Calculated properties

According to DFT (LDA), ordered Hf0.5Ti0.5O2 (1 0 0) [I-4m2] (film 3.9 angstroms in thickness) has an electron affinity of 3.78 eV. According to TPSS, WIn5AlO12 [P1] (remark: doubtful: it includes the strain energy of another functional's geometry) has a formation energy of -1.88 eV/atom. According to rev-vdW-DF2, SnKAs (10-10) [P6_3mc] (film 3.6 angstroms in thickness) has an ionization energy of 4.34 eV. According to DFT-r2SCAN, Zn3Cd2S3Te2 [R3m] has a lattice constant a of 4.159 Å and a lattice constant c of 50.84 Å. At the PBE+D3(BJ) level, an arsenic-on-selenium substitution in stannite CdCu2GeSe4 (x_As = 25%) shows a theoretical gap between filled and empty levels of 0.000 eV. According to DFT-PBE, a lanthanum-on-lutetium substitution in Al8CoLu2 [Cmmm] (1 out of 6) has a density of states within about 0.4 eV of the Fermi level of 0.309 states/eV per atom. According to DFT-PBE, the (010) surface of Cd5HgS6 [Cm] (6.3 Å film) has an electron affinity of 4.29 eV. At the DFT-PBE level, PdPtFe2 [P4/mmm] (remark: without LO-TO splitting) shows a highest zone-center phonon frequency of 246 cm-1. At the DFT-PBE level, the (110) surface of B2 RuTi [Pm-3m] (8.6 Å film) (remark: doubtful: it includes the strain energy of another functional's geometry) shows a surface energy of 2.56 J/m2. According to optB86b-vdW, a (001) film of CrB (about 9 Å thick) has a work function of 4.95 eV. According to DFT-PBEsol, NbTiS4 (0 1 0) [Cmmm] (film 8.4 angstroms in thickness) has a work function of 5.24 eV. At the DFT-PBEsol level, the (010) surface of LaTaO4 [Cmc21] (7.3 Å film) shows an ionization energy of 6.46 eV. At the DFT-PBEsol level, a neutral vacant phosphorus site in Ga3P2As [I-4m2] (supercell size: 30 atoms) shows a mean outward shift of the defect site's first shell of neighbours of -0.232 Å and a largest shift of a host atom of 0.375 Å. According to DFT-r2SCAN, the neutral hydrogen interstitial in ordered Hf0.75Ti0.25N [Pm-3m] (supercell size: 32 atoms) has a density of states within about 0.4 eV of the Fermi level of 0.344 states/eV per atom. At the DFT-PBEsol level, the (001) surface of C54 TiSi2 [Fddd] (6.4 Å film) shows a surface energy of 2.15 J/m2. At the MACE-MPA-0+D3(BJ) (machine-learned potential) level, a neutral As vacancy (site 6 of 6) in InGaAs2 [P1] (24-atom cell, from the pure elements) shows a formation energy of 1.41 eV. According to SevenNet-0 (machine-learned potential), B substituting for Si (4-fold site) in gamma-Si3N4 [Fd-3m] (1 in 12) has a substitution energy of 2.62 eV. At the DFT-r2SCAN level, a zirconium-on-hafnium substitution in HfTi2CN2 [P3m1] (1 out of 4) shows a density of states within about 0.4 eV of the Fermi level of 0.353 states/eV per atom. According to PBEsol+D3(BJ), rocksalt RbF (0 0 1) [Fm-3m] (film 11.2 angstroms in thickness) (remark: doubtful) has a theoretical band gap of 5.64 eV. When bulk RbF (Fm-3m) is measured, the band gap is 10.4 eV. According to DFT-PBE, Al4Cu3 (1 0 0) [C2/m] (film 17.4 angstroms in thickness) has a mean distance to the nearest neighbour of 2.585 Å, a distance between the film's outermost nuclei of 16.76 Å and a shortest distance between two atoms of 2.517 Å. According to DFT-PBEsol, the neutral hydrogen interstitial in SnGe4Se2Te3 [Cm] (30-atom simulation cell, with respect to the elemental phases) has a formation energy of 1.23 eV. At the DFT (LDA) level, the (010) surface of TiSiO4 [Cmmm] (9.5 Å film) (remark: doubtful: it includes the strain energy of another functional's geometry) shows a surface energy of 1.54 J/m2. According to DFT-r2SCAN, B3NP2 (1 0 0) [Imm2] (film 4.5 angstroms in thickness) has a work function of 5.82 eV. At the rVV10 level, a two-dimensional crystal of GeSb2Se2Te2 [R3m] (1L nanosheet) (remark: doubtful) shows an ionization energy of 5.92 eV.